At the r²SCAN molecular dynamics level, the recoil ejection of Si from the surface of bare (0001) surface of β-Si3N4 in a reconstructed form (one trajectory with 19.68 eV imparted along the outward normal to Si lying 0.61 Å below the uppermost atom and held to the surface by 4 Si-N bonds, 1.50 nm² surface cell at 0 K) shows a restoring force F acting on the recoiling Si atom at 4.74 fs of 7.48 eV/Å, a restoring force F acting on the recoiling Si atom at 9.93 fs of 4.06 eV/Å, a restoring force F acting on the recoiling Si atom at 14.57 fs of 2.81 eV/Å, a restoring force F acting on the recoiling Si atom at 20.62 fs of 5.23 eV/Å, a restoring force F acting on the recoiling Si atom at 27.5 fs of 4.77 eV/Å and a restoring force F acting on the recoiling Si atom at 34.11 fs of 3.30 eV/Å.